{"formula": "gas-phase ion-pair formation e⁻ + GeH2(NHMe2) → GeH(NHMe2)⁺ + H⁻ + e⁻", "xc": "r2SCAN-D4//ωB97X-D3(BJ)", "remark": "not checked against measurements", "thermochemical threshold Eth(0 K) [eV]": 8.50}
{"formula": "elementary step WHOCl3* + H* → WOCl3* + H2* on W(110)", "xc": "harmonic transition-state theory on rev-vdW-DF2", "remark": "this method missed its lab check on barriers; the barrier may be far too high, as the path may not begin at the reactant's lowest pose; only an estimate, as no saddle converged", "log10 k_fwd (s⁻¹ per site, unit coverages) at 200 °C": 4.7, "log10 k_fwd (s⁻¹ per site, unit coverages) at 300 °C": 6.2, "log10 k_fwd (s⁻¹ per site, unit coverages) at 400 °C": 7.3, "log10 of the backward rate constant in site⁻¹ s⁻¹ at 300 °C and unit coverages": 8.1}
{"formula": "atomic N on the Si-terminated TaSi2(10-12) surface", "case": "1.0 N atoms/nm², most stable site", "xc": "RPBE on rescaled rev-vdW-DF2 geometries", "remark": "the same calculation in rev-vdW-DF2 missed its lab check on pure metals", "adsorption energy for NH3(g) + * → N* + 3/2 H2(g) (negative if exothermic) [eV]": -0.10}
{"formula": "low-density amorphous structure of InGaZnO4 at 5.24 grams per cubic centimetre", "case": "O atom (bonded to 2 In, 1 Ga and 1 Zn; 3.75 Å from the defect) at an O vacancy (charge +2; the missing O was bonded to 2 Ga and 2 Zn; nearest metals Zn at 1.8 Å, Zn at 2.5 Å, Ga at 2.5 Å, Ga at 2.6 Å and Zn at 3.5 Å)", "xc": "HSE06 on r2SCAN geometries", "remark": "such values missed their lab check; a learned potential made the glass; includes a lasting rearrangement of the glass", "¹⁷O NMR quadrupolar coupling parameter C_Q [MHz]": -0.80}
{"formula": "amorphous ZrF4 model", "case": "reaction Zr(CH3)3* + F* → Zr vacancy + ZrF(CH3)3(g) at a top Zr atom (originally bonded to 6 F), simulation cell with a 1.39 nm² cross-section parallel to the surface", "xc": "r2SCAN+rVV10", "remark": "not checked against measurements; one site of one small amorphous model", "energy cost of releasing the etch product from the surface into the gas phase [eV]": 2.43}
{"formula": "aqueous-phase scission of the scandium–oxygen bond in Sc(OH)F(H2O)-OSc(OH)2(H2O) (a molecular model for Sc2O3) by the HF2⁻ ion", "case": "plus 3 explicit H2O, etchant conc. 1 M, route beginning with attachment of the incoming group to the metal", "xc": "ωB97M-V/C-PCM//B3LYP-D4", "remark": "this method missed its lab check; includes the metal's uptake of water; the metal may hold too few waters; forms with a further bridge, which can be much lower, were left out", "complexation free energy at 25 °C (reactant complex minus separated reactants) [kJ mol⁻¹]": -66.7, "G(TS1) − G(separated reactants) for Sc–F formation at 25 °C [kJ mol⁻¹]": -66.8, "free energy of intermediate 1 (bond not yet cleaved, new ligand other than water bound to the metal) at 25 °C with respect to the separated reactants [kJ mol⁻¹]": -147.6, "free energy of the second transition state (formation of the Sc–F bond) relative to the isolated reactants at 25 °C [kJ mol⁻¹]": -106.4, "ΔG(separated reactants → Int2) at 25 °C, with the bond still intact and a new ligand other than water on the metal [kJ mol⁻¹]": -175.4, "Gibbs free energy of TS3 (Sc-O bond cleavage) relative to the separated reactants at 25 °C [kJ mol⁻¹]": -112.4}
{"formula": "substitutional In on the Bi site in freestanding BiOCl monolayer", "xc": "rev-vdW-DF2", "remark": "such values missed their lab check", "(0/2+) transition level above the valence band [eV]": -0.27, "(0/2+) transition level below the conduction band [eV]": 3.02, "ε(+2/0) − E_vac [eV]": -7.93, "(2-/0) transition level above the valence band [eV]": 2.55, "(2-/0) transition level below the conduction band [eV]": 0.21, "ε(0/-2) − E_vac [eV]": -5.11}
{"formula": "B2 RuAl", "sg": "Pm-3m", "case": "zirconium substituting for ruthenium", "xc": "GGA-PBEsol", "remark": "not checked against measurements", "hydrostatic strain-induced shift in formation energy at ΔV/V = -1.5% [meV]": 210, "hydrostatic strain-induced shift in formation energy at ΔV/V = +1.5% [meV]": -206, "formation energy shift under -2% in-plane biaxial strain on (001) [meV]": 286, "formation energy shift under +2% in-plane biaxial strain on (001) [meV]": -293, "ΔEf at -1% strain under uniaxial stress along [100] [meV]": 48, "ΔEf at +1% strain under uniaxial stress along [100] [meV]": -50}
{"formula": "rutile SnO2", "case": "zinc substituting for tin", "xc": "HSE06 hybrid DFT", "remark": "a further charge may be stable", "most positive stable charge [e]": 1, "lowest stable charge state q [e]": -2}
{"formula": "a-SiO2 slab with 4.1 surface OH per nm²", "case": "reaction O-[C3H9Si]* + Ru(acac)2(CO)2 → O-Ru(acac)(CO)2* + [C3H9Si]acac (Ru(acac)2(CO)2 = bis(acetylacetonato)dicarbonylruthenium) at a full inhibitor layer of (dimethylamino)trimethylsilane (bound by SiMe3(NMe2) + H* → SiC3H9* + C2H7N; 2.8 per nm²), 1.45 nm² surface unit cell, gas-phase pressure of 10 Pa", "xc": "transition-state theory on rev-vdW-DF2//r2SCAN+rVV10", "remark": "not checked against measurements; from a constrained structure, not a true saddle; one patch of a glass that a learned potential made; the final products' energy is unknown; the slab has a lower form; with estimated vibrations", "base-10 logarithm of the per-site net rate in s⁻¹ at 150 °C, assuming no competing reactions": -44.0, "base-10 logarithm of the per-site net rate in s⁻¹ at 250 °C, assuming no competing reactions": -36.4, "base-10 logarithm of the per-site net rate in s⁻¹ at 350 °C, assuming no competing reactions": -31.2}
{"formula": "Rh(111) with an adatom", "case": "reaction RhCl2(PMe3)* → RhCl2(PMe3)(g) at the added Rh atom (originally bonded to 3 Rh), 1.55 nm² cell", "xc": "r2SCAN+rVV10", "remark": "not checked against measurements; a state may be metastable; its electronic state is in doubt; r2SCAN+rVV10's magnetism here may be an artefact", "energy cost of releasing the etch product from the surface into the gas phase [eV]": 4.05}
{"formula": "Mo_Ru in the outermost atomic layer of Ru(10-11)", "xc": "r2SCAN+rVV10 on rescaled rev-vdW-DF2 geometries", "remark": "the same calculation in rev-vdW-DF2 missed its lab check on pure metals", "ΔE_sub (Mo from Mo(s), Ru to Ru(s)) [eV]": -0.17, "energy change on moving the impurity to this site from an equivalent site 4.4 Å below the surface [eV]": 0.09}
{"formula": "amorphous Al2O3 surface with OH at an areal density of 7.2 nm⁻²", "case": "F atom (in ClF; bonded to Cl) of reacted ClF3 (split into ClFO (with O from the slab, with no bond to the surface) and 2 × F (on Al)), surface coverage 0.90 nm⁻²", "xc": "r2SCAN ΔSCF on r2SCAN+rVV10 geometries", "remark": "not checked against measurements; one small patch, and a learned potential made the glass; the surface is metastable, as it has a lower form; other products may be lower; less sure, as electrons probably drifted into a level that the hole pulls down", "shift in fluorine 1s binding energy from the average for nonequivalent fluorine atoms bonded to chlorine in ClF3 vapor [eV]": -2.41, "final-state (screening) part of the F 1s shift (relative to F bonded to Cl in gaseous ClF3, the mean over its unlike such atoms) [eV]": -1.86}
{"formula": "bare Cu(111) surface", "case": "reaction BuCCH → C6H9* + H* (by C-H scission; BuCCH = 1-hexyne), 0.88 nm² surface unit cell, gas-phase pressure of 10 Pa", "xc": "transition-state theory on rev-vdW-DF2//r2SCAN+rVV10", "remark": "this method missed its lab check on sticking probabilities; assumes that the H is carried off", "base-10 logarithm of the per-site net rate in s⁻¹ at 150 °C, assuming no competing reactions": -3.1, "base-10 logarithm of the per-site net rate in s⁻¹ at 250 °C, assuming no competing reactions": -0.1, "base-10 logarithm of the per-site net rate in s⁻¹ at 350 °C, assuming no competing reactions": 0.1, "base-10 logarithm of the per-site net rate in s⁻¹ at 450 °C, assuming no competing reactions": 0.1}
{"formula": "MoO2I2/CH3CH2OH thermal ALD process for Mo on Mo(110)", "case": "doses: 10 Pa for 2 s then 100 Pa for 10 s, with 5 s purges", "xc": "a mean-field microkinetic model on r2SCAN+rVV10//rev-vdW-DF2 (worse than guessing on published processes)", "remark": "this model missed its lab check; saturation is unsure, as dense layers rebuild the surface; no growth of Mo; that may be false, as this functional puts deposition too far uphill", "net growth per cycle (GPC) of Mo at 200 °C [atoms/nm²]": 0.00, "net growth per cycle (GPC) of Mo at 300 °C [atoms/nm²]": 0.00}
{"formula": "rutile cell of 16 TiO2 formula units in which 1 Al and 1 P occupy Ti sites", "case": "relaxed to zero stress, lowest-energy configuration sampled, SG P1", "xc": "GGA-PBEsol", "remark": "not checked against measurements; the rutile cell can't hold a distortion that may lower it", "ω_min of the optical phonons at Γ (48-atom cell, nonanalytic term excluded) [cm^-1]": 60, "frequency of the highest zone-center optical mode (48 atoms per cell, no LO/TO splitting) [cm^-1]": 1027}
{"formula": "otherwise clean Si(001)-2×1 with an in-plane strain of +1.5%", "case": "reaction PH2* → PH* + H* (decomposition of an adsorbed fragment; the group's H moves to a surface Si atom that is two bonds from its site, and its P atom bonds to a surface Si atom that is bonded to its site) at the two atoms of one dimer (Si-PH2 and Si-H), cell cross-section 2.44 nm² parallel to the surface", "xc": "transition-state theory on HSE06-D3(BJ)//r2SCAN+rVV10", "remark": "r2SCAN+rVV10 missed its lab check on barriers; a bare dimer is flat rather than buckled in some state; a spin crossing wasn't calculated; on this stretched face a flat dimer may be lower", "log10 k (k in s⁻¹) at 400 °C": 5.5, "log10 k (k in s⁻¹) at 600 °C": 7.1, "log10 k (k in s⁻¹) at 800 °C": 8.1, "log10 k (k in s⁻¹) at 1000 °C": 8.8}
{"formula": "isolated neutral Be–Bi diatomic system", "case": "lowest-energy electronic solution found", "xc": "scalar-relativistic r2SCAN", "excitation energy from the lowest to the next electron configuration found at 0.6 Å [eV]": 0.15, "excitation energy from the lowest to the next electron configuration found at 0.7 Å [eV]": 0.80, "excitation energy from the lowest to the next electron configuration found at 0.8 Å [eV]": 0.20, "excitation energy from the lowest to the next electron configuration found at 0.9 Å [eV]": 0.33, "excitation energy from the lowest to the next electron configuration found at 1 Å [eV]": 0.65, "excitation energy from the lowest to the next electron configuration found at 1.1 Å [eV]": 0.74}
{"formula": "gas-phase reaction SiClF3 → SiF3 + Cl", "xc": "PBE0-D3(BJ)", "enthalpy change for the reaction at 298 K [kJ mol⁻¹]": 478.7, "entropy change of the reaction at 298 K and 1 bar [J/(mol K)]": 141}
{"formula": "β-Si3N4(0001) (6.0 NH2/nm², 6.0 NH/nm²)", "case": "Cl atom (in Cl3H3MoN2; bonded to Mo; one of 3 alike) of the adsorbed product of the step N-MoCl4* + N2H4 → N-MoCl3(NHNH2)* + HCl (earlier: MoCl5 binds at N-H and loses Cl as HCl), surface coverage 0.67 nm⁻²", "xc": "r2SCAN on r2SCAN+rVV10 geometries", "remark": "the product may have lower forms", "ground-state Bader charge of Cl [e]": -0.62, "final-state Bader charge of Cl, including the core-hole charge [e]": 0.04, "Bader electrons gained by the adsorbate upon core-hole creation (overestimates the charge transfer)": 0.22, "peak-to-peak variation of the initial-state chlorine 2p3/2 shift among like atoms [eV]": 0.41}
{"formula": "the gas-phase reaction MoOCl4 + Si(OH)2(OSiH3)2 → Mo(OSi(OH)(OSiH3)2)(OH)Cl4", "case": "second reactant: a molecular model of a geminal silanol; surface modeled: silica", "xc": "PW6B95-D3(BJ)//ωB97X-D3(BJ) (ωB97X-V for some structures)", "remark": "not checked against measurements", "enthalpic barrier at 298 K from infinitely separated reactants along the singlet reaction path [kJ mol⁻¹]": 83.2}
{"formula": "amorphous indium gallium zinc oxide with an atomic ratio of In:Ga:Zn = 3:1:2", "case": "Zn atom (bonded to 3 O; to 4 O without the defect; 2.43 Å from the defect) at an O vacancy holding one H (charge -1; as H on metal; the missing O was bonded to 1 In, 1 Ga and 2 Zn; nearest metals Zn at 1.9 Å, Ga at 1.9 Å, Zn at 2.4 Å, In at 3.2 Å and Ga at 3.4 Å)", "xc": "r2SCAN meta-GGA", "remark": "not checked against measurements; a learned potential made the glass; it may ionize in a larger cell; metals trap two of the electrons, and in HSE06 such forms are almost never as stable as charge +1; without the cell's charged background, about 0.2 eV higher per unit of positive charge; with the core hole its sign may differ", "ΔEB(Zn 1s, initial state) with respect to the pristine-film Zn average [eV]": 0.82, "change in the atom's initial-state Zn 1s binding energy on introducing the defect [eV]": 0.67}
{"formula": "SiH3OC(CH3)(CHC(CH3)(O)) on Pt(111)", "xc": "rev-vdW-DF2", "remark": "a lower, chelated state may have been missed", "d_max(Si-H) within the adsorbate [Å]": 1.55}
{"formula": "gaseous WO2", "xc": "ωB97M(2)//PBE0-D3(BJ)", "relative energy of the triplet state (singlet = 0) [kJ mol⁻¹]": 24.9}
{"formula": "an adlayer of SiH on Si-terminated IrSi(011) (axes b < a < c)", "case": "1.57 nm² cell", "xc": "rev-vdW-DF2", "remark": "not checked against measurements; at best metastable in rev-vdW-DF2; lies above a mixture of thinner and denser layers in rev-vdW-DF2", "E_form per adsorbate (mean, 11.4 nm⁻², reference states SiH4(g), H2(g)) [eV]": -0.53}
{"formula": "the gas-phase reaction ZrBr4 → ZrBr3 + Br", "xc": "CCSD(T)//PBE0-D3(BJ)", "remark": "not checked against measurements", "enthalpy of bond dissociation at 298 K [kJ mol⁻¹]": 406.3}
{"formula": "hydroxylated MgO(111), with 13.1 bridging OH per nm²", "case": "band of the Mg-O stretch of OH bonded to three Mg (2 modes per cell) at the reacting site after the step O-H* + MoO2Cl2 → O-MoO2Cl* + HCl, cell covering 0.9 square nanometres", "xc": "GGA-PBEsol", "remark": "the product may have lower forms", "d_avg of the bonds involved in the stretching mode [Å]": 2.001}
{"formula": "TiN (100), bare", "case": "reaction [C6H6N]* + Mo(PhEt)2 → [C6H6N]Mo(PhEt)* + PhEt (Mo(PhEt)2 = bis(ethylbenzene)molybdenum) at a full inhibitor layer of aniline (bound by aniline → C6H6N* + ½ H2; 4.5 per nm²), less one molecule per cell,, 1.78 nm² surface unit cell, gas-phase pressure of 10 Pa", "xc": "transition-state theory on optB88-vdW//r2SCAN+rVV10", "remark": "not checked against measurements; with estimated vibrations", "Arrhenius activation energy of the gaseous product's desorption step, 250 °C [eV]": 0.85, "log10(k_des/s⁻¹) of the gaseous product at 250 °C": 7.9}
{"formula": "wurtzite AlN with 25% Mg and 12.5% Ta on the cation sublattice", "case": "(0001) layer biaxially strained by +1%, one Al30Mg12Ta6N48 quasirandom cell, no configurational averaging", "xc": "r2SCAN+rVV10", "remark": "not checked against measurements", "stiffened longitudinal acoustic velocity along c [km/s]": 7.73}
{"formula": "SrNiSi3", "sg": "I4mm", "case": "r2SCAN-optimized geometry", "xc": "r2SCAN + Boltzmann transport with a constant mean free path", "remark": "not checked against measurements", "[ρ(B) − ρ(0)]/ρ(0) (orbital, B ⊥ J, mean of three axes, Bλ = 100 T nm) [%]": 1.4, "[ρ(B) − ρ(0)]/ρ(0) (orbital, B ⊥ J, mean of three axes, Bλ = 1000 T nm) [%]": 35, "three-axis-averaged longitudinal orbital magnetoresistance at Bλ = 100 T·nm [%]": 0.69, "three-axis-averaged longitudinal orbital magnetoresistance at Bλ = 1000 T·nm [%]": 14}
{"formula": "gaseous SnCl3(OAc)", "case": "name: (acetato)trichlorotin", "xc": "r2SCAN-D4//ωB97X-D3(BJ)", "remark": "not checked against measurements", "ionization energy without geometry relaxation [eV]": 10.57, "adiabatic ionisation potential (AIP) for forming the rearranged cation [eV]": 10.06, "vertical electron affinity [eV]": 0.88, "adiabatic EA [eV]": 2.36, "anion vertical detachment energy [eV]": 3.60}
{"formula": "L10 TiGa", "sg": "P4/mmm", "xc": "PBEsol + Boltzmann transport with electron-phonon scattering", "remark": "the same calculation in r2SCAN missed its lab check", "electrical resistivity due to phonon scattering at 295 K, current along a [μΩ·cm]": 12.3, "phonon-limited electrical resistivity along c at 295 K [μΩ·cm]": 27.6, "phonon-limited electrical resistivity at 295 K from the direction-averaged conductivity [μΩ·cm]": 15.1, "electron mean free path at 295 K, ρλ/ρph [nm]": 6.07}